Simulation summary

Task: estimate the r2SCAN+rVV10 result for cubic Pt(111) on top of orthorhombic Si₂CN₄(100) (remark: this method failed a lab check: work of separation).
Answer: interfacial work of separation 1.77 J m⁻²

Q: What does r2SCAN+rVV10 give for tetragonal SnO₂(110) on top of cubic Mg₂Si(110)?
A: The interfacial work of separation is 1.75 J m⁻², the shortest film–substrate distance is 1.79 Å and the interface dipole potential step ΔV is 1.48 eV.

Task: estimate the r2SCAN+rVV10 result for P63/mmc Ru(0001) on Cmc21 Mg2PN3(100) (remark: this method failed a lab check: work of separation).
Answer: interfacial work of separation 1.86 J m⁻²

Task: estimate the r2SCAN+rVV10 result for Au(001) on Co-ended CoSi(111) (FeSi structure).
Answer: interfacial work of separation 2.62 J m⁻², work of adhesion (limited to the metal's work of cohesion) 2.62 J m⁻² and equilibrium interfacial distance d_0 1.45 Å

Q: What does r2SCAN+rVV10 give for orthorhombic CaAg(001) on top of orthorhombic YGe₃(021)?
A: The interfacial work of separation is 1.83 J m⁻², the shortest film–substrate distance is 2.68 Å and the junction contact potential is -1.31 eV.

Task: estimate the r2SCAN+rVV10 result for cubic MgAu(110) on top of cubic VIr₃(110).
Answer: interfacial work of separation 3.56 J m⁻², shortest film–substrate distance 2.65 Å and junction contact potential -0.60 eV

Q: What does r2SCAN+rVV10 give for orthorhombic LiC(101) on top of cubic Ge(110)?
A: The interfacial work of separation is 0.59 J m⁻², the shortest film–substrate distance is 1.99 Å and the interface dipole potential step ΔV is -1.31 eV.

Q: What does r2SCAN+rVV10 give for cubic TiNiSn(100) on top of triclinic Nb₂Se₉(001)?
A: The interfacial work of separation is 2.16 J m⁻², the shortest film–substrate distance is 2.33 Å and the interface dipole potential step ΔV is -0.87 eV.